DFT results

RhCu (I41/amd), neutral Rh-on-Cu antisite, 32-atom cell by BEEF-vdW → density of states within about 0.4 eV of the Fermi level 1.185 states/eV per atom
KAgCO3 (Ibca), F substituting for O (4-fold site), 1 in 12 by HSE06 → substitution energy 0.96 eV
Ga2Te3Se2 (C2/m) by LDA → formation energy -0.27 eV/atom
Pt2Ni5 (C2/m), (001) facet, slab thickness = 5.7 Å by HSE06 (remark: doubtful) → work function 4.13 eV
PtAg3 (R-3m) by MACE-MPA-0 (machine-learned potential) → formation energy -0.02 eV/atom
Ti2VO4 (Fdd2), (100) facet, slab thickness = 11.8 Å by SevenNet-l3i5 (machine-learned potential) → surface energy 1.11 J/m2
double perovskite La2MnNiO6 (P2_1/c) by HSE06 → volume 11.6 Å³/atom
IrRh2Pt12 (I4/m) by vdW-DF2 → formation energy 0.01 eV/atom
RuCoCu4Au3 (Imm2) by r2SCAN → computed band gap 0.00 eV
Cd2Cu3Ga (P6_3/mmc) by SevenNet-l3i5 (machine-learned potential) → bulk modulus 106 GPa
Sr2Au4ZnSi3 (P-4m2), neutral vacancy on the strontium sublattice, supercell size: 30 atoms, reference: pure elements by N12 (remark: doubtful: it includes the strain energy of another functional's geometry) → formation energy 3.29 eV
BaPtGa2 (R-3m), (11-20) surface, 6.4 Å film by HISS+SOC → work function 3.40 eV